Simulation summary

According to DFT (PBEsol), LaPb3Rh in I4mm (remark: without LO-TO splitting) has a highest zone-center phonon frequency of 201 cm⁻¹.